Task: estimate the r2SCAN meta-GGA result for C5 Nb1 Ta2 V2 (I4/mmm, no. 139).
Answer: cell volume per atom 10.4 A^3/atom

Task: estimate the r2SCAN+D3(BJ) result for Rb2PdO2 (Cmc21).
Answer: cell volume per atom 18.0 A^3/atom